Calculated properties

| Compound | Space group | Case | Theory | Remark | Result |
|---|---|---|---|---|---|
| YPd₆Ga₄ | #187 | Cd_Ga center (9-fold site), on 1 of 12 sublattice sites | HSE06 hybrid DFT | - | density of states N(E) averaged over approximately EF ± 0.4 eV 0.330 states/eV per atom |
| HRhS2 | Pmn21 | - | TM | - | reciprocal of the direction-averaged inverse hole effective mass 0.920 mₑ |
| Mo₂BC (molybdenum borocarbide) | #63 | (100) facet, 7.7 Å thick film | BEEF-vdW | doubtful: it includes the strain energy of another functional's geometry | surface energy γ 3.16 J/m2 |
| Ag₂GeSiS₄ | #31 | (010) facet, 12.8 Å thick film | r2SCAN meta-GGA | - | surface energy γ 0.24 J/m2 |